With rev-vdW-DF2, we obtain for PbCr2GeO6 (P4mm) (on the lattice of PbTi2GeO6) a density of states within about 0.2 eV of the Fermi level of 0.449 states/eV per atom, a spin polarisation near the Fermi level of 100 % and a largest spin moment on one atom of 2.107 μB.

Calculations on Ti₅Se₄ (I4/m, No. 87) ((001) in-plane biaxial strain of +1.5%, no out-of-plane cell relaxation) with PBE yield a density of states within about 0.2 eV of the Fermi level of 0.801 states/eV per atom, an energy relative to the unstrained cell of 5.114 meV/atom and a mean in-plane stress, positive in tension of 2.772 GPa.

With PBE, we obtain for AuCu3-type YSn₃ (remark: doubtful) a density of states within about 0.2 eV of the Fermi level of 0.508 states/eV per atom.

Calculations on WPN₃ (Amm2, No. 38) ((010)-plane biaxial strain: +2%) with WC yield a density of states within about 0.2 eV of the Fermi level of 0.125 states/eV per atom.